Calculated properties

Compound & Symmetry & Functional & Electron polaron hopping barrier [eV] \\
\hline
Ca2LaTaO6 & Pc & r2SCAN & 0.29 \\
YBO3 & Cmcm & r2SCAN & 0.32 \\